DFT results

reaction chd* → cyclo[CH2CHCHCHCHCH]* + H* on Al-terminated Al3Ti(110), chd: 1,3-cyclohexadiene by optB88-vdW//rev-vdW-DF2 (remark: the same calculation in rev-vdW-DF2 missed its lab check) → forward activation barrier from the adsorbed reactant 0.96 eV, transition-state energy relative to the gas-phase reactant 0.13 eV
α-cristobalite SiO2(101) with 4.9 single silanols per nm², Cl atom (in Cl2HMoO2; bonded to Mo; accepting an H bond from O; one of 2 alike) of the adsorbed product of the step O-MoOCl3* + H2O → O-MoOCl2(OH)* + HCl (earlier: MoOCl4 binds at O-H and loses Cl as HCl), coverage 0.61 per nm² by r²SCAN+rVV10 (remark: the product may have lower forms) → chlorine–molybdenum bond length 2.38 Å, acceptor···H separation in the H bond accepted from O–H 2.37 Å, height along the surface normal, measured from the adsorbate-free slab's topmost heavy atom 2.7 Å
clean Mo(110), reaction [C4H9S]* + AlEt3 → Et* + [C4H9S]AlEt2 (AlEt3 = triethylaluminium) at a full inhibitor layer of butanethiol (bound by BuSH → C4H9S* + ½ H2; 5.9 per nm²), less one molecule per cell,, 10 Pa gas pressure, 1.54 nm² cell by transition-state theory on optB88-vdW//r²SCAN+rVV10 (remark: not checked against measurements; a higher saddle may lie on the way; from a constrained structure, not a true saddle; the separated products may be too high; the top may be a constrained point on the way into the layer; with estimated vibrations) → base-10 logarithm of the per-site net rate in s⁻¹ at 150 °C, assuming no competing reactions -21.5, base-10 logarithm of the per-site net rate in s⁻¹ at 250 °C, assuming no competing reactions -17.9, base-10 logarithm of the per-site net rate in s⁻¹ at 350 °C, assuming no competing reactions -15.5
the reaction AlCpI2* → AlCpI* + I* on Al/Co-terminated CoAl(110) by RPBE//rev-vdW-DF2 (remark: close to its periodic image, so may depend on the cell's size; the barrier may be far too high, as the path may not begin at the reactant's lowest pose; no saddle was found on the path) → apparent barrier along the proposed path, referenced to the gas-phase reactant -1.27 eV
gas-phase dissociative ionization e⁻ + MoCl(PMe3) → Mo(PMe3) + Cl⁺ + 2 e⁻ by B2GP-PLYP-D3(BJ)//ωB97X-D3(BJ) (remark: not checked against measurements; a ground state's spin is unsure) → 0 K thermochemical threshold energy 17.98 eV
wurtzite-type Al₀.₇₅Sc₀.₂₅N with lanthanum substituted on 8.33% of the cation sites, no applied stress, one SQS realization with cell contents Al₃₂Sc₁₂La₄N₄₈ by r²SCAN+rVV10 → average Z*_Born(Al) for directions perpendicular to c 2.64 e, mean BEC of Al along c 2.75 e, average Z*_Born(La) for directions perpendicular to c 3.81 e, mean BEC of La along c 3.82 e, average Z*_Born(Sc) for directions perpendicular to c 3.07 e, mean BEC of Sc along c 3.33 e
W_5 cluster on monolayer WSe₂, most stable configuration found, no reaction with the surface by rev-vdW-DF2 (remark: the same calculation in r2SCAN+rVV10 missed its lab check; rests on an intact structure that is metastable against reacting with the surface) → Eb = [n E_adatom/slab − E_cluster/slab − (n − 1) E_slab]/n 3.85 eV, energy to remove one atom from the cluster as an isolated adatom 5.07 eV, splitting energy into 3-atom + 2-atom adsorbed clusters 6.23 eV
heavily sulfur-doped β-Ga₂O₃ (C2/m) with dopants occupying 2.78% of the oxygen sites (1.6×10²¹ atoms/cm³), periodic array of neutral dopants, site beside 3 Ga (1 of them tetrahedral), at the undoped r2SCAN lattice, no spin-orbit coupling by TASK on r²SCAN geometries (remark: not checked against measurements) → root-mean-square matrix element for electron scattering by dopants, multiplied by the cell volume, at wavevector transfer 0.67 Å⁻¹ and 1.21 eV from the band edge 16 eV Å³
I (Immm, orthorhombic), crystal structure from r²SCAN, cell edges a, b, c in order of increasing length by r²SCAN with spin–orbit coupling (remark: without dispersion, so weakly bound layers or chains may lie too far apart; the lattice has imaginary phonons at 295 K in one or more functionals) → ρλ along the a axis at constant λ 7.51 ×10⁻¹⁶ Ω m², ρ₀λ product along b (constant mean free path approximation) 21.5 ×10⁻¹⁶ Ω m², ρ₀λ product along c (constant mean free path approximation) 1010 ×10⁻¹⁶ Ω m², ρλ product (constant mean free path, from the direction-averaged conductivity) 16.6 ×10⁻¹⁶ Ω m²
gaseous GaHEt, name: ethylhydridogallium by binary-encounter-Bethe (BEB) theory on Hartree-Fock orbitals with an ωB97M-V threshold (remark: not checked against measurements) → Maxwellian-averaged ionization rate coefficient at an electron temperature of 2 eV 6.1e-16 m³/s, Maxwellian-averaged ionization rate coefficient at an electron temperature of 3 eV 3.3e-15 m³/s, Maxwellian-averaged ionization rate coefficient at an electron temperature of 5 eV 1.7e-14 m³/s, Maxwellian-averaged ionization rate coefficient at an electron temperature of 10 eV 7.4e-14 m³/s
an O vacancy in amorphous Ga-Zn oxide (Ga:Zn = 1:2), mean over O sites bonded to 4 Zn by r²SCAN (remark: a learned potential made the glass; not checked against measurements) → ΔE vs the average O site for the +2 charge state -0.29 eV
one additional O atom incorporated in an amorphous Ta₅₀Si₂₀N₃₀ matrix, one cell, most stable site, distances to neighboring Ta atoms 2.04, 2.13, 2.22 and 2.43 Å, without ZPE correction by RPBE on rescaled r²SCAN geometries (remark: not checked against measurements; the glass itself settled at a site, which makes this unsure; a learned potential made the glass) → energy of solution per solute atom at the most favorable site with respect to gas-phase triplet O₂ -2.64 eV
a shorted capacitor of tetragonal (P4mm) PbTiO3 (001) between Cr(001) electrodes, 17 cation planes thick, ending in PbO, bcc Cr strained to fit the film, abrupt single-domain model by r²SCAN+rVV10 (remark: the same calculation in HSE06 missed its lab check; carriers spilled into the film in r2SCAN+rVV10, so barriers and fields reflect a pinned band edge, not the interface) → electron barrier height for polarization directed away from the interface -0.13 eV, conduction-band offset from the electrode Fermi level (P toward the interface) 0.03 eV, hole barrier Φh at the interface with negative bound polarization charge 2.18 eV, hole barrier Φh at the interface with positive bound polarization charge 2.02 eV
gas-phase dissociative ionization e⁻ + AlH2(NMe3) → AlH2 + NMe3⁺ + 2 e⁻ by ωB97M-V//ωB97X-D3(BJ) (remark: not checked against measurements) → 0 K thermochemical threshold energy 8.86 eV
the aqueous cleavage of the Si-Si bond of SiH2(SiH3)-SiH3 (a cluster model of silicon) by HF2⁻, 3 further explicit waters, etchant at 1 mol/L, associative path by LC-ωPBE-D3(BJ)/SMD//B3LYP-D4 (remark: this method missed its lab check; the change with temperature is unreliable; rough, as its top isn't a saddle) → log10 of the reaction rate per bond in 1/s from the Eyring equation at 80 °C with 1 M etchant -7.4
adsorbed Y atom on Si/Y-terminated YSi(001) (CrB type), ideal bulk termination by RPBE (remark: the same calculation in r2SCAN missed its lab check on pure metals' adatoms; uses lower magnetic states in which it wasn't relaxed; this ideal face wouldn't be stable in equilibrium) → diffusion barrier Em along [100] 1.47 eV, diffusion activation energy Q = E_f + Em along [100], stoichiometric crystal at 300 °C 2.93 eV, hopping barrier across [100] 1.60 eV, diffusion activation energy Q = E_f + Em across [100], stoichiometric crystal at 300 °C 3.06 eV
wurtzite GaN (P6₃mc, hexagonal), Hᵢ-Sc_Ga associate, charge -1, Cs symmetry, atom: the defect's H, with 2 Ga and 1 Sc as neighbours by r²SCAN → on-site IFC along the stiffest principal axis (rest of the lattice fixed) 9.81 eV/Å², on-site IFC (intermediate axis, other atoms fixed) 6.73 eV/Å², smallest eigenvalue of the on-site force-constant matrix with all other atoms held fixed 5.10 eV/Å², EZP(H) − EZP(D) in the harmonic approximation 75 meV
gas-phase reaction MoO(NMe2)4 → MoO(NMe2)3 + NMe2 by a collision-limit estimate on ωB97M-V//PBE0-D3(BJ) (remark: not checked against measurements; unsure, as CCSD(T) disagrees) → common logarithm of an upper bound on the high-pressure-limit rate constant in s⁻¹ at 200 °C 7.2, common logarithm of an upper bound on the high-pressure-limit rate constant in s⁻¹ at 300 °C 9.4, common logarithm of an upper bound on the high-pressure-limit rate constant in s⁻¹ at 400 °C 11.0
ZB GaAs, V_Ga-V_As associate, charge +1, spin 1/2, about Cs symmetry, nucleus: As with 3 Ga at 2.41 to 2.44 Å, 3.63 Å from the atom with the most spin, mean of 2 alike by r²SCAN on HSE06 geometries (remark: sensitive to the k-mesh) → quadrupole coupling constant e²qQ/h of ⁷⁵As -50.1 MHz, local spin population from Voronoi analysis 0.055 electrons
amorphous InGaZnO4 of low density (5.53 g/cm³), Zn atom (neighbours O at 1.92, 1.96, 1.98 and 2.02 Å; nearest metal Zn at 2.95 Å), defect-free, quenched sample 6 by r²SCAN (remark: not checked against measurements; a learned potential made the glass) → Zn 1s binding energy shift in the initial-state approximation, relative to the Zn mean in the pristine film 0.25 eV
amorphous Ta₂O₅ with 4.7 OH/nm², reaction O-H* + Ru(EtCp)(NC4H4) → O-Ru(EtCp)* + pyrrole (Ru(EtCp)(NC4H4) = (ethylcyclopentadienyl)(pyrrolyl)ruthenium), 10 Pa gas pressure, 1.27 nm² cell by transition-state theory on ωB97M-V//r²SCAN+rVV10 (remark: r2SCAN+rVV10 missed its lab check on sticking probabilities; a lower path may exist; one patch of a glass that a learned potential made; the slab has a lower form) → activation energy for reaction out of the adsorbed state from the Arrhenius equation at 250 °C 1.45 eV, log10(k/s⁻¹) from the adsorbed state at 250 °C -1.0, log10 of the backward rate constant (s⁻¹) at 250 °C 9.8, decadic logarithm of the reaction probability per incident molecule at 250 °C -1.8
perovskite CaTiO₃ with 1 Y and 1 Ta both substituting for Ti per 8 formula units, most favorable arrangement found, cell and ions relaxed, space group P1, referred to pseudo-cubic axes a ≤ b ≤ c by PBEsol on r²SCAN+rVV10 geometries (remark: not checked against measurements) → mean O Born charge Z* parallel to a -2.91 e, mean oxygen dynamical effective charge along the b axis -2.91 e, site-averaged BEC of O along c -2.79 e
step in which adsorbed WBr₂ and adsorbed H react to give adsorbed WBr and adsorbed HBr on W(110) by optB88-vdW//rev-vdW-DF2 (remark: the same calculation in rev-vdW-DF2 missed its lab check; probably too high; only an estimate, as no saddle converged) → activation barrier from reactants adsorbed at infinite separation 3.00 eV
surface dissociation step CH₃CH₂CH₂CH* + * → CH₃CH₂CH₂C* + H* on N/Ti-terminated TiN(100) by r²SCAN+rVV10//rev-vdW-DF2 (remark: the same calculation in rev-vdW-DF2 missed its lab check) → forward activation barrier from the adsorbed reactant 1.16 eV
a free-standing (011) film of 8 cation layers cut from monoclinic (P21/c) Hf0.5Zr0.5O2, Hf and Zr in alternate planes, with 4 H2O taken up on each face per 38 Å² cell by r²SCAN+rVV10 (remark: not checked against measurements; some molecules are loosely bound and turn easily; sensitive to the arrangement of H) → mean bond length of OH with 3 nearest-neighbour cations at the face of lower vacuum energy 2.27 Å, average Bader charge q(OH) at sites with 3 nearest-neighbour cations on the face of lower vacuum level -0.70 e, mean Bader charge of H2O bound to no cations (at the face with the lower vacuum level) -0.03 e, avg. bond length of H₂O bound to 1 cation (lower-E_vac face) 2.30 Å, average Bader charge of H₂O bonded to 1 cation on the surface with the lower vacuum level -0.01 e
Pd₂Be (I4/mmm, tetragonal), cell and coordinates from the r²SCAN meta-GGA by r²SCAN → ρλ along the a axis at constant λ 8.67 ×10⁻¹⁶ Ω m², ρ₀λ product along c (constant mean free path approximation) 10.0 ×10⁻¹⁶ Ω m², ρλ product (constant mean free path, from the direction-averaged conductivity) 9.08 ×10⁻¹⁶ Ω m²
dissociative electron ionisation of an isolated TaH₃ molecule into TaH₂⁺, atomic hydrogen and 2 outgoing electrons by r²SCAN-D4//ωB97X-D3(BJ) (remark: not checked against measurements) → 0 K thermochemical threshold energy 10.60 eV
non-crystalline AlN, one Ne atom, at the bottleneck of one cell, in a ring of 4 Al and 4 N atoms, centered 1.24 Å from the nearest atom of the unperturbed glass, shortest contact Ne–Al 1.94 Å by r²SCAN+rVV10 (remark: not checked against measurements; a learned potential made the glass; bonds of the glass change) → ETS − E_gas for permeation (TS: highest point of the easiest path through the glass, gas: free-gas reference state) 4.07 eV, diffusion barrier (highest point on the lowest-barrier path through the glass, relative to the lowest-energy site) 3.68 eV, ZPVE contribution to the permeation energy barrier 0.05 eV
the gas-phase dissociation Mo(CO)3(CNMe) → Mo(CO)2(CNMe) + CO, CNMe: methyl isocyanide by PBE0-D3(BJ)//ωB97X-D3(BJ) (remark: not checked against measurements) → bond cleavage energy at 0 K 1.93 eV
ZrBe₂ (P6/mmm, hexagonal) by LAK (remark: not checked against measurements; the lattice has imaginary phonons at 295 K in one or more functionals) → G/A (ballistic) across (0001) 0.927 ×10¹⁵ S/m², G/A (ballistic) across (101̄0) 0.666 ×10¹⁵ S/m², G/A (ballistic) across (112̄0) 0.681 ×10¹⁵ S/m², G/A (ballistic) across (101̄1) 0.842 ×10¹⁵ S/m², orientation-averaged ballistic conductance per unit area 0.781 ×10¹⁵ S/m²
Si₀.₅Ge₀.₅(100)(2×1) at 1 ML H coverage (one H on each dimer atom), reaction aniline → NHPh* + H* (by N-H scission, opening one of the surface's Si-Ge bonds), 1.22 nm² surface unit cell by ωB97M-V//r²SCAN+rVV10 (remark: not checked against measurements; one random arrangement of the alloy) → reaction energy from the separated reactants to the adsorbed products -0.63 eV
a-InGaZnO (In:Ga:Zn = 10:1:1), In atom (neighbours O at 2.08, 2.13, 2.13 and 2.27 Å; H at 1.84 Å; nearest metal In at 3.31 Å; 1.84 Å from the defect) at an O vacancy holding one H (charge +1; as H on metal; the missing O was bonded to 4 In; nearest metals In at 2.1 Å, In at 2.2 Å, In at 2.3 Å, In at 2.6 Å and In at 3.5 Å) by HSE06 on r²SCAN geometries (remark: such values missed their lab check, which had only other elements; a learned potential made the glass) → ¹¹⁵In NMR quadrupolar coupling parameter C_Q 75 MHz, EFG asymmetry parameter η 0.50